Ag3Li (I4/mmm) by PET-MAD-S 1.6 (machine-learned potential) => formation enthalpy -0.11 eV/atom
C4TaTiV2 (P2/c), superlattice period 2 + 2 by PBEsol (remark: doubtful: it includes the strain energy of another functional's geometry) => formation enthalpy -0.71 eV/atom
Co2Ni2SiGe3 (Pm), 1 + 1 superlattice by r2SCAN => formation enthalpy -0.24 eV/atom
Al4MnNi3 (P4/mmm) by MACE-MPA-0 (machine-learned potential) => formation enthalpy -0.56 eV/atom
Li4O6SeTe (P1), superlattice period 1 + 1 by LDA => formation enthalpy -1.84 eV/atom
PbSiC2 (P63mc) by PBE => formation enthalpy 0.84 eV/atom
NbRu2Ti (P4/mmm) by LDA (remark: doubtful: it includes the strain energy of another functional's geometry) => formation enthalpy -0.46 eV/atom
Co2FeNi (P3m1) by SevenNet-0 (machine-learned potential) => formation enthalpy 0.07 eV/atom
AlIr2MgY2 (Pmma), superlattice period 1 + 1 by r2SCAN+rVV10 (remark: doubtful: it includes the strain energy of another functional's geometry) => formation enthalpy -0.74 eV/atom
CoIrPt (P3m1) by LDA (remark: not the ground state) => formation enthalpy 0.04 eV/atom
ordered InTe0.5Se0.5, freestanding sheet by PBE (remark: doubtful: it includes the strain energy of another functional's geometry) => formation enthalpy -0.41 eV/atom
ordered PbS0.5Se0.25Te0.25 (Pm) by PBEsol => formation enthalpy -0.45 eV/atom